Task: estimate the LDA result for AsHf$_{4}$PSi$_{2}$Te$_{4}$ (#121).
Answer: density of electronic states g(E) within roughly 0.4 eV on either side of the Fermi level 0.242 states/eV per atom

Q: What does rVV10 give for As$_{4}$Se$_{7}$Sn (#164)?
A: The average volume per atom is 24.8 Å³ per atom.

Q: What does HSE06+D3(BJ) give for Cl$_{5}$H$_{2}$In (#1)?
A: The theoretical VBM–CBM gap is 4.92 eV.

Q: What does r2SCAN+D3(BJ) give for F$_{6}$NO$_{2}$P (#65) (under 0.5 GPa pressure)?
A: The lowest optical phonon frequency at Γ (imaginary shown as negative) is 18.26 cm⁻¹.

Task: estimate the HSE06 result for Ba$_{2}$O$_{9}$V$_{3}$ (#4) ((001) plane strained biaxially by +1%, remaining dimensions unchanged).
Answer: net magnetization 0.07 Bohr magnetons per atom

Q: What does r2SCAN give for Na4BaAs2 (R-3m) (remark: doubtful)?
A: The orientationally averaged electronic relative permittivity ε$_{r}$,∞ is 7.559 and the long-wavelength index of refraction (isotropic average) is 2.749.

Task: estimate the r2SCAN result for AlCu$_{2}$Si$_{2}$ (#164).
Answer: lowest optical phonon frequency at Γ (imaginary shown as negative) -65.27 cm⁻¹

Q: What does HSE06 give for CsAg2ScP2O8 (P-3m1)?
A: The lowest optical phonon frequency at Γ (imaginary shown as negative) is -167.4 cm⁻¹.

Task: estimate the MACE-MPA-0+D3(BJ) (machine-learned potential) result for CO$_{2}$ (#166) (under 3 GPa pressure).
Answer: lowest optical phonon frequency at Γ (imaginary shown as negative) 185.2 cm⁻¹

Q: What does r2SCAN-L give for VAuAl (P63/mmc) (remark: not the ground state)?
A: The formation energy from the elements is -0.26 eV atom⁻¹.

Task: estimate the PBEsol result for HgOTe$_{3}$Zn$_{3}$ (#160) (remark: without LO-TO splitting).
Answer: highest phonon wavenumber at q = 0 (without LO–TO splitting) 513 cm⁻¹

Task: estimate the PBEsol result for O$_{8}$Sn$_{2}$TiV (#71).
Answer: formation energy from the elements -2.21 eV atom⁻¹

Q: What does r2SCAN+D4 give for AgBi$_{2}$CuS$_{2}$Te$_{2}$ (#5)?
A: The theoretical minimum direct band gap is 0.463 eV.

Q: What does PBEsol give for AgGaSc (#187) (+0.75% [1$\bar{1}$00] uniaxial strain) (remark: without LO-TO splitting)?
A: The highest phonon wavenumber at q = 0 (without LO–TO splitting) is 215 cm⁻¹.

Task: estimate the HSE06 result for Lu2CuO4 (Cmce).
Answer: density of electronic states g(E) within roughly 0.4 eV on either side of the Fermi level 0.112 states/eV per atom

Q: What does PBEsol give for AlInNa$_{2}$Se$_{4}$ (#82)?
A: The average volume per atom is 27.8 Å³ per atom.

Q: What does GFN1-xTB (tight binding) give for C (#227) (-1.5% [110] uniaxial strain, lateral dimensions fixed)?
A: The theoretical minimum direct band gap is 5.809 eV.
Experimentally, unstrained C (diamond, Fd-3m) has a smallest direct gap of 7.4 eV (single crystal, 300 K, type IIa, optical).

Q: What does PBEsol+DMFT give for Al$_{2}$Mo (#59)?
A: The theoretical VBM–CBM gap is 0.00 eV.
As measured, Al2Mo (phase not stated) has a band gap of 0 eV (metallic, no gap).

Q: What does LDA give for PbSc$_{3}$ (#221)?
A: The lowest optical phonon frequency at Γ (imaginary shown as negative) is 132.1 cm⁻¹.

Task: estimate the PET-OMAD-S (machine-learned potential) result for B$_{2}$HfMo (#38) (remark: without LO-TO splitting).
Answer: highest phonon wavenumber at q = 0 (without LO–TO splitting) 622 cm⁻¹

Task: estimate the PBEsol result for MgO$_{2}$Zn (#12) (-3% [010] uniaxial strain, lateral dimensions fixed).
Answer: ΔE vs. the undeformed cell 9.765 meV atom⁻¹ and stress along the uniaxial loading direction (positive for tension) -10.23 GPa

Task: estimate the PBEsol result for wurtzite MgTe (#186) (-3% [11$\bar{2}$0] uniaxial strain).
Answer: lowest optical phonon frequency at Γ (imaginary shown as negative) 34.10 cm⁻¹, orientationally averaged electronic relative permittivity ε$_{r}$,∞ 5.616 and long-wavelength index of refraction (isotropic average) 2.370

Task: estimate the PBEsol result for AlGa$_{2}$InSb$_{4}$ (#38).
Answer: average volume per atom 30.2 Å³ per atom

Task: estimate the N12 result for BeCd$_{3}$Se$_{4}$ (#121).
Answer: lowest optical phonon frequency at Γ (imaginary shown as negative) 51.79 cm⁻¹

Q: What does SevenNet-0 (machine-learned potential) give for RbTcF6 (Fm-3m)?
A: The Voigt–Reuss–Hill shear modulus is 4.45 GPa, the Young's modulus (Voigt–Reuss–Hill average) is 11.88 GPa, the single-crystal elastic constant C11 is 31.30 GPa, the single-crystal elastic constant C12 is 2.37 GPa, the single-crystal elastic constant C44 is 1.44 GPa and the Poisson's ratio ν$_{H}$ in the Hill approximation is 0.335.

Q: What does HSE06 give for Ca$_{2}$NiRh$_{3}$ (#166) (-1% [1$\bar{1}$00] uniaxial strain)?
A: The theoretical VBM–CBM gap is 0.00 eV.

Task: estimate the revTPSS result for L12 Pd$_{3}$Ti (#221) (under biaxial strain of -1% in the (001) plane).
Answer: theoretical VBM–CBM gap 0.00 eV

Q: What does r2SCAN+D3(BJ) give for HgMg$_{2}$SeTe$_{3}$Zn (#6) (remark: doubtful)?
A: The orientationally averaged electronic relative permittivity ε$_{r}$,∞ is 6.843 and the long-wavelength index of refraction (isotropic average) is 2.616.

Task: estimate the PET-OMAD-S (machine-learned potential) result for Y2RhGa3 (Cm).
Answer: lowest optical phonon frequency at Γ (imaginary shown as negative) 78.45 cm⁻¹

Task: estimate the HSE06 result for GeInLa$_{2}$ (#123).
Answer: density of electronic states g(E) within roughly 0.2 eV on either side of the Fermi level 0.496 states/eV per atom and Fermi velocity averaged over the Fermi surface 5.196 10⁵ m/s

Task: estimate the r2SCAN result for Hf$_{3}$Sn (#223).
Answer: lowest optical phonon frequency at Γ (imaginary shown as negative) 74.24 cm⁻¹

Task: estimate the PBEsol result for F$_{6}$HfHg (#148).
Answer: orientationally averaged electronic relative permittivity ε$_{r}$,∞ 2.400 and long-wavelength index of refraction (isotropic average) 1.549